When a film of cubic BaO (100) on cubic TmNiSb (100) is calculated with r2SCAN+rVV10 with HSE06 band edges (remark: 4f levels left out), the valence band offset Ev(BaO) − Ev(TmNiSb) is -2.89 eV and the conduction band offset Ec(BaO) − Ec(TmNiSb) is -0.05 eV.
When tetragonal HfO₂ (001) with an orthorhombic Sr₃SiO (010) overlayer is calculated with r2SCAN+rVV10, the ideal work of separation is 1.34 J m⁻², the shortest nearest-neighbour distance across the interface is 1.99 angstrom and the dipole-induced potential shift at the interface is -1.25 eV.
We ran r2SCAN+rVV10 on P63/mmc BN(0001) on Im-3m Mo(111) (remark: this method missed its lab check) and found that its zero-frequency relative permittivity of the film's bulk crystal in the out-of-plane direction is 3.34 and its bulk-crystal electronic permittivity of the film material in the film's out-of-plane direction is 2.77.
We ran HSE06 + spin-orbit coupling on the InₓAl₁₋ₓAs (x = 0.625)/AlSb heterojunction, strained to GaSb (001) and found that its conduction band offset Ec(AlSb) − Ec(In₀.₆₂₅Al₀.₃₇₅As) is 0.935 eV, its valence band offset Ev(In₀.₆₂₅Al₀.₃₇₅As) − Ev(AlSb) is -0.277 eV, its calculated energy gap of In₀.₆₂₅Al₀.₃₇₅As is 0.798 eV and its calculated energy gap of AlSb is 1.456 eV.
When tetragonal SrS₂ (001) with a cubic PtAs₂ (100) overlayer is calculated with r2SCAN+rVV10, the ideal work of separation is 1.65 J m⁻², the shortest nearest-neighbour distance across the interface is 2.22 angstrom and the dipole-induced potential shift at the interface is -1.41 eV.
When Pnma ZrPtGe(001) on P63/mmc MoSe2(0001) is calculated with r2SCAN+rVV10 with HSE06 band edges (remark: this method failed a lab check: a barrier's change between two metals on one substrate), the n-type Schottky barrier is 0.43 eV and the p-type Schottky barrier is 0.97 eV.
We ran r2SCAN+rVV10 with HSE06 band edges on the interface between Pt (001) and diamond-type C (001) and found that its n-type Schottky barrier is 4.54 eV.
We ran r2SCAN+rVV10 on the interface between Ir (111) and CaMoO₄ (001) and found that its film–substrate separation is 2.12 angstrom.